First-principles data

clean m-ZrO2(-111), surface Zr atom (bonded to 6 O and H; 0.9 Å below the adsorbate-free surface's top heavy atom) beside intact adsorbed SiH2Cl2, 0.75 nm⁻² coverage
functional: HSE06 ΔSCF on r²SCAN+rVV10 geometries
remark: its lab check passed, but had no case like this; at best metastable, as a reacted form is lower; less sure for a transition metal in a compound
ΔEB(Zr 3d5/2) relative to the substrate line: -0.03 eV

Si0.5Ge0.5(100) with Si–OH and Ge–H on every dimer, alternating sides along the dimer row, Zr atom (in C11H24N3Zr; bonded to 3 N and 5 C, and to O of the surface) of reacted ZrCp(NMe2)3 (turned into C11H24N3Zr (with H from the slab, on O)), 0.82 nm⁻² coverage
functional: PBEsol ΔSCF on r²SCAN+rVV10 geometries
remark: not checked against measurements; one random arrangement of the alloy; other products may be lower; less sure, as electrons probably drifted into a level that the hole pulls down; less sure for a transition metal in a compound
Zr 3d5/2 CLS relative to gas-phase ZrCp(NMe2)3 reference (Zr bonded to 3 N and 5 C): -0.36 eV

F-terminated monoclinic HfO2(001) (7.6 bridging F/nm²), Zr atom (bonded to 4 Cl, and to O and F of the surface) of intact adsorbed ZrCl4, 0.95 nm⁻² coverage
functional: HSE06 ΔSCF on r²SCAN+rVV10 geometries
remark: not checked against measurements; one of several forms of this termination; the surface is metastable, as it has a lower form; less sure for a transition metal in a compound
ΔEB(Zr 3d5/2) relative to Zr bound to 4 Cl in ZrCl4(g): -1.06 eV